Computed values

Within PBEsol, Sn2Si3Ge3 (space group Pm) is found to have a near-Fermi-level density of states (DOS, window half-width ≈ 0.4 eV) of 0.076 states/eV per atom, a Hill-averaged shear modulus G_H of 41.64 GPa, an aggregate Young's modulus Y (VRH) of 103.1 GPa, a Γ-point frequency of the computational cell's topmost phonon branch of 375.0 cm-1, an E_mix (ref. SnGe3 and SnSi3, both R3m) of 19.39 meV/atom and a ν_VRH of 0.238.
TaNb3Rh4In2 (space group Amm2, No. 38) was studied in r2SCAN, where its near-Fermi-level density of states (DOS, window half-width ≈ 0.4 eV) equals 0.770 states/eV per atom, its Γ-point frequency of the computational cell's topmost phonon branch equals 249.8 cm-1 and its E_mix (ref. Ta2Rh2In and Nb2Rh2In, both I4/mmm) equals 1.507 meV/atom.
Mo10AlSn (space group C2/m, No. 12) was studied in HSE06, where its near-Fermi-level density of states (DOS, window half-width ≈ 0.4 eV) equals 0.677 states/eV per atom and its Γ-point frequency of the computational cell's topmost phonon branch equals 337.4 cm-1.
Within rVV10, Ba4Mg4Cu3Ag (space group I4mm, No. 107) is found to have a near-Fermi-level density of states (DOS, window half-width ≈ 0.4 eV) of 0.744 states/eV per atom.
CdI2-type ZrTe2 was studied in rVV10, where its near-Fermi-level density of states (DOS, window half-width ≈ 0.4 eV) equals 0.323 states/eV per atom.
Within BEEF-vdW, Pb4S3SeTe4 (space group P3m1, No. 156) (remark: doubtful: it relaxed to a cell whose proportions differ from the given one's by over 8%) is found to have a near-Fermi-level density of states (DOS, window half-width ≈ 0.4 eV) of 0.751 states/eV per atom.
NbCo (space group P4/mmm, No. 123) was studied in BEEF-vdW, where its near-Fermi-level density of states (DOS, window half-width ≈ 0.4 eV) equals 1.195 states/eV per atom and its Γ-point frequency of the computational cell's topmost phonon branch equals 268.3 cm-1.
Within r2SCAN+D3(BJ)-ATM, CaY2Zn2Au (space group I4mm) is found to have a near-Fermi-level density of states (DOS, window half-width ≈ 0.4 eV) of 0.618 states/eV per atom.
RuRh (space group P4/mmm, No. 123) was studied in HSEsol, where its near-Fermi-level density of states (DOS, window half-width ≈ 0.4 eV) equals 0.798 states/eV per atom.
Ti2V2Mn (space group I4/mmm) was studied in BLYP, where its near-Fermi-level density of states (DOS, window half-width ≈ 0.4 eV) equals 1.353 states/eV per atom.
4Hb-TaS2 (space group P6_3/mmc, No. 194) (-1% biaxial strain in the (0001) plane) was studied in rVV10, where its near-Fermi-level density of states (DOS, window half-width ≈ 0.4 eV) equals 0.533 states/eV per atom, its energy difference ΔE with respect to the unstrained lattice equals 2.800 meV/atom and its mean in-plane stress (negative in compression) equals -2.311 GPa.
CoSi (space group Pnma) was studied in LDA, where its near-Fermi-level density of states (DOS, window half-width ≈ 0.4 eV) equals 0.544 states/eV per atom.
PtInSn (space group F-43m) was studied in LDA (VWN) (remark: doubtful), where its near-Fermi-level density of states (DOS, window half-width ≈ 0.4 eV) equals 0.352 states/eV per atom.
YRh2AlGa (space group Fmm2, No. 42) was studied in LDA, where its near-Fermi-level density of states (DOS, window half-width ≈ 0.4 eV) equals 0.491 states/eV per atom.
Within PBEsol, Y2CoRu3P4 (space group C222) is found to have a near-Fermi-level density of states (DOS, window half-width ≈ 0.4 eV) of 0.502 states/eV per atom, a Hill-averaged shear modulus G_H of 103.9 GPa, an aggregate Young's modulus Y (VRH) of 261.0 GPa, a Γ-point frequency of the computational cell's topmost phonon branch of 424.8 cm-1, an E_mix (ref. YCo2P2 and YRu2P2, both I4/mmm) of 28.15 meV/atom and a ν_VRH of 0.255.
Within PBEsol, Ti2Co3NiAl6 (space group I4mm, No. 107) is found to have a near-Fermi-level density of states (DOS, window half-width ≈ 0.4 eV) of 0.638 states/eV per atom.